Task: estimate the HSE06 result for B_i diffusion in hexagonal germanium dioxide (path: the lowest for long-range travel, charge +1) (remark: not checked against measurements).
Answer: minimum eigenvalue of ΔPij = Pij(saddle) − ⟨Pij(ground state)⟩, averaged over orientations, P being the elastic dipole tensor (positive for expansion) -6.0 eV, ΔP2 (ΔP1 ≤ ΔP2 ≤ ΔP3), principal values of the saddle-point elastic dipole minus the orientation-averaged ground-state dipole, positive = expansive 0.0 eV and largest eigenvalue of ΔPij = Pij(saddle) − ⟨Pij(ground state)⟩ averaged over orientations (positive for lattice expansion) 6.2 eV

Task: estimate the rev-vdW-DF2 result for CH3C(O)CHCC* on Si-terminated CoSi2(111) (remark: this method missed its lab check; the surface itself rearranges).
Answer: formation energy relative to CH4(g), H2O(g) and H2(g) 5.64 eV

Q: What does transition-state theory with Eckart tunneling on PW6B95-D3(BJ)//ωB97X-D3(BJ) give for the gas-phase ligand exchange Ir(acac)(CO)2 + SiH3N(CH3)2 → Ir(N(CH3)2)(CO)2 + SiH3OC(CH3)(CHC(CH3)(O)) (acac: acetylacetonate) (remark: not checked against measurements; a far lower saddle may exist)?
A: The common logarithm of the high-pressure limiting rate coefficient in cm³ molecule⁻¹ s⁻¹ at 100 °C is -27.2, the common logarithm of the high-pressure limiting rate coefficient in cm³ molecule⁻¹ s⁻¹ at 200 °C is -24.8, the common logarithm of the high-pressure limiting rate coefficient in cm³ molecule⁻¹ s⁻¹ at 300 °C is -23.2 and the common logarithm of the high-pressure limiting rate coefficient in cm³ molecule⁻¹ s⁻¹ at 400 °C is -22.1.

Q: What does RPBE//rev-vdW-DF2 give for AlH(Me-amd) adsorbed on Al/Rh-terminated RhAl(110) (Me-amd: N,N'-dimethylacetamidinate) (remark: the same calculation in rev-vdW-DF2 missed its lab check)?
A: The reaction energy to form it from solid aluminum and gaseous CH4, NH3 and H2 is 2.78 eV.